| Crystal | Symmetry | System | Functional | Remark | Result |
|---|---|---|---|---|---|
| metal-ferroelectric-metal stack of (001)-oriented P4mm KNbO₃ and Pt(001) electrodes at zero bias | - | 16 cation planes thick, ending in NbO2 below and KO above, fcc Pt strained to fit the film, abrupt single-domain model, polarized toward the top interface | RPBE on r2SCAN+rVV10 geometries | not checked against measurements; a band edge is near the Fermi level in r2SCAN+rVV10, so carriers may spill into the film | E_⊥ in the film (normal to the film plane, negative if opposing P) -0.1 MV/cm |
| Si(100)-(2×1):H (one H per dimer atom) | - | reaction Si-H* + B(OEt)3 → Si-B(OEt)2* + EtOH (ligand exchange on a hydrogen-ended surface), 1.18 nm² cell | transition-state theory on HSE06-D3(BJ)//r2SCAN+rVV10 | not checked against measurements | log10 of the first-order rate constant in s⁻¹ for barrier crossing from the adsorbed state at 100 °C -12.3; log10 of the first-order rate constant in s⁻¹ for barrier crossing from the adsorbed state at 200 °C -6.9; log10 of the first-order rate constant in s⁻¹ for barrier crossing from the adsorbed state at 300 °C -3.4; log10 of the first-order rate constant in s⁻¹ for barrier crossing from the adsorbed state at 400 °C -1.0 |
| gaseous Pt(C11H21N2)(allyl) (C11H21N2 has SMILES CC(=CC(C)=NC(C)C)[N-]C(C)C) | - | from the crystal with space group P21/c, 4 formula units per primitive cell, hypothetical packing copied from the Pd analogue | rev-vdW-DF2 | - | dipole moment μ 0.95 D; mean r(Pt–N) 2.084 Å; mean r(Pt–C) 2.143 Å |
| a Si dangling bond (backed by two Si and one Ge) near the interface of HfO2/SiO2 on Si0.5Ge0.5(001) strained to Si | - | 0.6 Å into the Si0.5Ge0.5 from interface 4, the lower (001) face of Si0.5Ge0.5 against SiO2, total charge +1, reaction: Si-H + H in a bond of the channel → bare Si + H2 | HSE06 | one path at one site in one model; this method missed its lab check | E_a (forward) 0.73 eV; barrier height for the reverse reaction 0.34 eV; reaction energy ΔE_r (E_FS − E_IS) 0.39 eV |
| Nb₂N | P3̄1m | vacancy-mediated titanium diffusion, on Nb's site, paired with a vacancy of Nb | RPBE on r2SCAN geometries | the same calculation in r2SCAN missed its lab check | diffusion activation energy at constant vacancy concentration 3.01 eV |
| α-quartz SiO₂ | P3₂21 | tin–sulfur defect pair (Sn_{Si}–S_{O}), net spin 0 μB at charge 0 and 1 μB at charge -1 | r2SCAN | such values missed their lab check | relaxation energy in charge state 0, from the equilibrium geometry of charge state -1 1.76 eV; relaxation energy in charge state -1, from the equilibrium geometry of charge state 0 1.62 eV |
| amorphous ternary oxide containing indium and zinc in a mole ratio of 5 to 1 | - | O atom (bonded to 3 In; 3.53 Å from the defect) at an O vacancy holding one H (charge -1; as H on metal; the missing O was bonded to 4 In; nearest metals In at 1.9 Å, In at 2.0 Å, In at 2.3 Å, In at 2.9 Å and Zn at 3.7 Å) | r2SCAN | such values missed their lab check; a learned potential made the glass; it may ionize in a larger cell; metals trap two of the electrons, and in HSE06 such forms are almost never as stable as charge +1 | C_Q(¹⁷O) 4.16 MHz; EFG asymmetry parameter η 0.33 |
| reaction MoCl₄* + SiI₃* → MoCl₃* + SiClI₃* on Si-terminated hexagonal MoSi₂(101̄1) | - | - | harmonic transition-state theory on r2SCAN+rVV10//rev-vdW-DF2 | the same calculation in rev-vdW-DF2 missed its lab check on barriers; the surface itself rearranges; an adsorbate has partly split; a lower path, on which other bonds change too, may exist | common logarithm of the rate constant of the forward reaction in s⁻¹ per site, at 200 °C and unit coverages -6.5; common logarithm of the rate constant of the forward reaction in s⁻¹ per site, at 300 °C and unit coverages -3.2; common logarithm of the rate constant of the forward reaction in s⁻¹ per site, at 400 °C and unit coverages -0.8 |
| HfZrO4 | Pc | Y on Zr's site, polar orthorhombic phase, Hf and Zr in alternate (001) planes, charge 0, spin 1/2, about C1 symmetry, nucleus: Hf with 7 O at 2.05 to 2.21 Å, 2.16 Å from the atom with the most spin | HSE06 | a lower, rearranged state exists; the isotropic part lacks core polarization | ¹⁷⁷Hf Fermi contact hyperfine interaction -20.7 MHz; ¹⁷⁷Hf anisotropic hyperfine parameter b (A∥ = a + 2b) 0.70 MHz |
| amorphous In-Ga-Zn-O (In:Ga:Zn = 3:2:1) | - | O atom (bonded to 3 In and 1 Ga; 3.30 Å from the defect) at an O vacancy (charge 0; the missing O was bonded to 1 Ga and 3 Zn; nearest metals Zn at 1.6 Å, Ga at 1.7 Å, Zn at 2.3 Å, Zn at 2.5 Å and In at 3.2 Å) | r2SCAN | such values missed their lab check; a learned potential made the glass | C_Q(¹⁷O) 2.63 MHz; EFG asymmetry parameter η 0.52 |
| amorphous ternary oxide containing indium and zinc in a mole ratio of 1 to 5 | - | Zn atom (bonded to 4 O; 2.49 Å from the defect) at an O vacancy (charge 0; the missing O was bonded to 2 In and 2 Zn; nearest metals In at 1.5 Å, Zn at 2.0 Å, In at 2.5 Å, Zn at 2.5 Å and Zn at 3.3 Å) | HSE06 on r2SCAN geometries | such values missed their lab check; a learned potential made the glass; includes a lasting rearrangement of the glass | QCC C_Q for Zn-67 34.4 MHz |
| isolated Nb atom on defective free-standing ML 1T-HfS₂ (one V_S, upper S sublayer) | - | - | HSE06+rVV10 on r2SCAN+rVV10 geometries | the same calculation in r2SCAN+rVV10 missed its lab check | adsorption energy at the most stable site, relative to the isolated atom (positive = bound) 5.29 eV; energy at the penetration transition state, referenced to the free atom -2.50 eV; most favorable site energy, adatom on the perfect sheet as reference -0.79 eV; energy change from an adatom on the pristine sheet to the transition state for crossing the sheet 2.01 eV |
| amorphous In-Ga-Zn-O (In:Ga:Zn = 2:1:2) | - | O atom (bonded to 1 Ga and 2 Zn; to 1 Ga and 3 Zn without the defect; 3.25 Å from the defect) at an O vacancy (charge +2; the missing O was bonded to 1 In, 1 Ga and 1 Zn; nearest metals Ga at 1.9 Å, Zn at 2.0 Å, In at 2.6 Å, Ga at 3.3 Å and Ga at 3.3 Å) | r2SCAN | not checked against measurements; a learned potential made the glass; includes a lasting rearrangement of the glass; without the cell's charged background, about 0.2 eV higher per unit of positive charge; with the core hole its sign may differ | initial-state chemical shift of the O 1s binding energy from its mean in the defect-free film -0.27 eV; ΔE_B(O 1s, initial state) with respect to the same site in the defect-free cell 0.08 eV |
| aqueous reaction HOOCCOOH + Mo(O)2(OH)(OMo(O)2(OH)) → Mo(O)2(OH)(OC(O)(C(O)(OH))) + Mo(O)2(OH)2 | - | undissociated molecules at 1 mol/L in pure water, no explicit solvent | PBE0-D3(BJ)/SMD//B3LYP-D4 | checked against only a few measurements | reaction Gibbs energy Δ_rG at 25 °C 31.4 kJ/mol |
| near-interface O interstitial at Al₂O₃ on GaN(0001) | - | 5.1 Å into the amorphous Al2O3 from interface 2, the N face, (000-1), of GaN against Al2O3, bonded to 2 Al + 1 O at charge 0, bonded to 3 Al at charge -2, Fermi level at the VBM of GaN, against O2 molecules | r2SCAN | one site in one model; the defect moves or rebonds away from this site; its depth differs with its charge; not checked against measurements | defect formation energy E_f for q = -1 1.17 eV |
| amorphous In-Ga-Zn-O (In:Ga:Zn = 1:1:2) | - | Ga atom (bonded to 4 O; 2.33 Å from the defect) at interstitial H (charge -1; as a hydroxyl; nearest metals Ga at 2.3 Å, Ga at 2.4 Å, In at 2.8 Å, In at 2.8 Å and Zn at 2.9 Å) | r2SCAN | such values missed their lab check; a learned potential made the glass; it may ionize in a larger cell; metals trap two of the electrons, and in HSE06 such forms are almost never as stable as charge +1; includes a lasting rearrangement of the glass | ⁷¹Ga quadrupole coupling C_Q (eQV_zz/h) -10.1 MHz; EFG asymmetry parameter η 0.53 |
| N-doped 2H-MoTe₂ (P63/mmc, 6.25% of Te sites substituted, 1.6×10²¹ cm⁻³) | - | bulk layered crystal, periodic array of neutral dopants, at the undoped r2SCAN+rVV10 lattice, no spin-orbit coupling | TASK on r2SCAN+rVV10 geometries | not checked against measurements | shift caused by doping in the lowest of the levels split from the top of the valence band -0.300 eV; weight of the lowest split VBM level in the spectral function 64 %; energy shift upon doping of the second-lowest component of the split valence band maximum 1.325 eV; SW of the 2nd-lowest VBM sublevel 10 %; ΔE on doping of the third-lowest level into which the VB edge splits 1.750 eV; weight of the third-lowest level split from the VBM 11 % |
| Si-N bond breaking by 2 HF (aqueous, Si3N4 cluster model Si(NH₂)₂(OH)-NH₂) | - | 3 further explicit waters, etchant at 1 mol/L, its parts already together, associative path | ωB97M-V/C-PCM//B3LYP-D4 | this method missed its lab check | ΔG(separated reactants → reactant complex) at 25 °C -10.5 kJ/mol; relative Gibbs energy of TS1 (Si-F formation, 25 °C, separated reactants taken as zero) 5.9 kJ/mol; ΔG(INT1, adduct) at 25 °C relative to separated reactants -49.7 kJ/mol; free energy of the hydrogen-transfer transition state TS2 with respect to the isolated reactants at 25 °C -41.3 kJ/mol; G_rel of intermediate 2 (adduct, 25 °C, reference: reactants at infinite separation) -89.1 kJ/mol; Gibbs energy ΔG of the Si–N bond-breaking transition state TS3 at 25 °C referenced to infinitely separated reactants -45.4 kJ/mol |
| α-quartz GeO₂ | P3₁21 | hydrogen at an interstitial site, net spin 1 μB at charge 0 and 0 μB at charge -1 | DD-r2SCAN | one charge is never the lowest (negative U); such values missed their lab check | Franck-Condon photoionization energy for electron release from charge -1 4.99 eV; E_em^vert (h⁺ capture, initial q = -1) 2.83 eV; vertical valence-band-to-defect transition energy, initial charge 0 7.80 eV |
| hydroxylated monoclinic HfO2(001), with 7.6 bridging OH per nm² | - | band of the bend of OH bonded to two Hf (the highest in wavenumber of 4 such; one mode per cell) at the reacting site after the step O-H* + HfCl4 → O-HfCl3* + HCl, 1.1 nm² cell | rev-vdW-DF2 | such values missed their lab check in r2SCAN+rVV10; the product may have lower forms | harmonic wavenumber 1203 1/cm |
| aqueous Si(GeH₃)(SiH₃)(OH)-GeH₃ + F⁻ reaction (Si–Ge cleavage, SiGe cluster model) | - | 3 further explicit waters, etchant at 1 mol/L, associative path | PBE0-D3(BJ)/SMD//B3LYP-D4 | this method missed its lab check; the vibrations don't confirm a saddle | relative Gibbs energy of TS1 (Si-F formation, 25 °C, separated reactants taken as zero) 45.3 kJ/mol |
| Re | P6₃/mmc | vacancy-mediated vanadium diffusion, on Re's site, paired with a vacancy of Re | r2SCAN | - | Bader atomic charge of vanadium in the transition-state configuration 1.03 e; m_V at the TS 0 μ_B; V_rel (saddle point) -4.4 Å^3; minimum V-Re distance at the transition state 2.50 Å |
| parallel bilayer of CdI2-type ZnBr2 on SnS2 in AbC CaB stacking | - | sites lettered from the bottom, anions in capitals, strained to a common lattice | optB86b-vdW | not checked against measurements | electrostatic potential difference (vacuum above minus vacuum below) 30.9 mV |
| rutile TiO2 | P42/mnm | vacancy of O, net spin 0 μB at charge +2 and 1 μB at charge +1 | DD-r2SCAN | depends on the cell's size; the host also self-traps holes; such values missed their lab check | free-to-bound emission linewidth at 0 K (hole capture in charge state +1) 0.52 eV |